Simulation summary

Calculations on an O atom (neighbours In at 2.10 Å (which has 6 O), In at 2.12 Å (6 O), In at 2.13 Å (6 O)) in amorphous In-Ga-Zn oxide (In:Ga:Zn = 4:2:3) (defect-free, quenched sample 1, 1 eV broadening, energy scale calibrated to ZnO's measured peak) with r2SCAN with half a core hole (remark: such values missed their lab check; a learned potential made the glass) yield an onset energy of the oxygen K-edge NEXAFS spectrum at the 0.25 Mb level of 531.38 eV, a spectral centroid E$_c$ of the oxygen K-edge absorption in the range 528 to 548 eV of 538.17 eV, an O K-edge XAS peak position (1st of 3 peaks) of 533.3 eV, a position of the 2nd of 3 oxygen K-edge absorption peaks of 538.4 eV and a photon energy at the 3rd of 3 O K-edge absorption maxima of 546.3 eV.
Calculations on an O atom (neighbours Ga at 1.90 Å (which has 4 O), Ga at 2.03 Å (5 O), In at 2.11 Å (4 O)) in a-InGaZnO$_4$ (cooling rate 3 K/ps) (defect-free, quenched sample 1, 1 eV broadening, energy scale calibrated to ZnO's measured peak) with r2SCAN with a full core hole (remark: such values missed their lab check; a learned potential made the glass) yield an onset energy of the oxygen K-edge NEXAFS spectrum at the 0.25 Mb level of 531.96 eV, a spectral centroid E$_c$ of the oxygen K-edge absorption in the range 528 to 548 eV of 538.33 eV, an O K-edge XAS peak position (1st of 2 peaks) of 534.7 eV and a position of the 2nd of 2 oxygen K-edge absorption peaks of 537.4 eV.
Calculations on an O atom (neighbours Ga at 1.83 Å (which has 4 O), Ga at 1.87 Å (4 O), In at 2.32 Å (6 O)) in amorphous 2:2:1 indium-gallium-zinc oxide (defect-free, quenched sample 1, 1 eV broadening, energy scale calibrated to ZnO's measured peak) with LAK with a full core hole on r2SCAN geometries (remark: such values missed their lab check; a learned potential made the glass) yield an onset energy of the oxygen K-edge NEXAFS spectrum at the 0.25 Mb level of 532.19 eV, a spectral centroid E$_c$ of the oxygen K-edge absorption in the range 528 to 548 eV of 538.67 eV, an O K-edge XAS peak position (1st of 2 peaks) of 533.7 eV and a position of the 2nd of 2 oxygen K-edge absorption peaks of 537.8 eV.
With r2SCAN with a full core hole, we obtain for an O atom (of a hydroxyl; neighbours In at 2.19 Å (which has 6 O), In at 2.20 Å (6 O); H at 0.983 Å; 0.98 Å from the defect) at interstitial H (charge +1; as a hydroxyl; nearest metals In at 2.4 Å, In at 2.8 Å, In at 2.8 Å, In at 2.9 Å and Ga at 3.0 Å) in amorphous 4:1:1 indium-gallium-zinc oxide (1 eV broadening, energy scale calibrated to ZnO's measured peak) (remark: such values missed their lab check; a learned potential made the glass) an onset energy of the oxygen K-edge NEXAFS spectrum at the 0.25 Mb level of 532.83 eV, a spectral centroid E$_c$ of the oxygen K-edge absorption in the range 528 to 548 eV of 539.09 eV, an O K-edge XAS peak position (1st of 3 peaks) of 534.5 eV, a position of the 2nd of 3 oxygen K-edge absorption peaks of 536.1 eV and a photon energy at the 3rd of 3 O K-edge absorption maxima of 539.0 eV.
Calculations on an O atom (neighbours Zn at 1.87 Å (which has 3 O), Zn at 2.00 Å (5 O), Zn at 2.01 Å (4 O), In at 2.26 Å (6 O); 3.16 Å from the defect) at an O vacancy (charge 0; the missing O was bonded to 1 In and 3 Zn; nearest metals Zn at 1.7 Å, Zn at 1.8 Å, In at 2.0 Å, Zn at 2.4 Å and In at 3.3 Å) in non-crystalline In-Zn oxide of metal composition In:Zn = 1:3 (1 eV broadening, energy scale calibrated to ZnO's measured peak) with r2SCAN with half a core hole (remark: such values missed their lab check; a learned potential made the glass) yield an onset energy of the oxygen K-edge NEXAFS spectrum at the 0.25 Mb level of 531.43 eV, a spectral centroid E$_c$ of the oxygen K-edge absorption in the range 528 to 548 eV of 538.85 eV, an O K-edge XAS peak position (1st of 3 peaks) of 534.0 eV, a position of the 2nd of 3 oxygen K-edge absorption peaks of 536.3 eV and a photon energy at the 3rd of 3 O K-edge absorption maxima of 540.6 eV.
Calculations on an O atom (neighbours In at 2.11 Å (which has 6 O), In at 2.13 Å (6 O), In at 2.19 Å (6 O), In at 2.37 Å (6 O)) in amorphous In-Ga-Zn oxide (In:Ga:Zn = 3:1:1) (defect-free, quenched sample 3, 1 eV broadening, energy scale calibrated to ZnO's measured peak) with LAK with a full core hole on r2SCAN geometries (remark: such values missed their lab check; a learned potential made the glass) yield an onset energy of the oxygen K-edge NEXAFS spectrum at the 0.25 Mb level of 531.59 eV, a spectral centroid E$_c$ of the oxygen K-edge absorption in the range 528 to 548 eV of 538.47 eV, an O K-edge XAS peak position (1st of 4 peaks) of 533.4 eV, a position of the 2nd of 4 oxygen K-edge absorption peaks of 537.5 eV, a photon energy at the 3rd of 4 O K-edge absorption maxima of 541.3 eV and a position of the 4th of 4 absorption peaks at the O K edge of 545.5 eV.
With r2SCAN with half a core hole, we obtain for an O atom (neighbours Zn at 2.01 Å (which has 4 O), In at 2.14 Å (5 O), In at 2.21 Å (6 O), In at 2.23 Å (5 O)) in amorphous 3:1:2 indium-gallium-zinc oxide (defect-free, quenched sample 4, 1 eV broadening, energy scale calibrated to ZnO's measured peak) (remark: such values missed their lab check; a learned potential made the glass) an onset energy of the oxygen K-edge NEXAFS spectrum at the 0.25 Mb level of 531.24 eV, a spectral centroid E$_c$ of the oxygen K-edge absorption in the range 528 to 548 eV of 538.26 eV, an O K-edge XAS peak position (1st of 3 peaks) of 532.9 eV, a position of the 2nd of 3 oxygen K-edge absorption peaks of 537.1 eV and a photon energy at the 3rd of 3 O K-edge absorption maxima of 539.8 eV.
Calculations on an O atom (neighbours Ga at 1.82 Å (which has 4 O), Ga at 1.91 Å (5 O), Ga at 1.93 Å (5 O); 2.64 Å from the defect) at an O vacancy (charge +2; the missing O was bonded to 3 Ga; nearest metals Ga at 2.6 Å, Ga at 2.8 Å, Ga at 2.8 Å, Ga at 3.0 Å and Ga at 3.2 Å) in amorphous Ga$_2$O$_3$ (a-Ga$_2$O$_3$) (1 eV broadening, energy scale calibrated to ZnO's measured peak) with LAK with a full core hole on r2SCAN geometries (remark: such values missed their lab check; a learned potential made the glass) yield an onset energy of the oxygen K-edge NEXAFS spectrum at the 0.25 Mb level of 532.66 eV, a spectral centroid E$_c$ of the oxygen K-edge absorption in the range 528 to 548 eV of 538.88 eV, an O K-edge XAS peak position (1st of 3 peaks) of 534.7 eV, a position of the 2nd of 3 oxygen K-edge absorption peaks of 538.2 eV and a photon energy at the 3rd of 3 O K-edge absorption maxima of 544.8 eV.